Computed values

Compound; Symmetry; Theory; Result
NdZnIn; P63/mmc; r2SCAN; "elastic shear modulus 48.3 GPa; tensile modulus 116 GPa; lateral contraction ratio ν 0.20; density 7.34 g/cm3; bulk modulus (K) 63.0 GPa; universal anisotropy 0.44"
Ni2CuAl; P4/mmm; r2SCAN; "imaginary dielectric function ε2 (interband only) at 3 eV 10; imaginary dielectric function ε2 (interband only) at 5 eV 7.3"
Sr3Bi2; R-3; r2SCAN+rVV10; distance between the nearest strontium and bismuth atoms 3.30 Å
VS2I2; P-1; r2SCAN+rVV10; "zz component of the V electric-field-gradient tensor in its principal axis system 4.87 ×10²¹ V/m²; quadrupole asymmetry parameter for vanadium 0.07; magnitude of the V quadrupole coupling constant 6.12 MHz; highest V NQR frequency 1.31 MHz"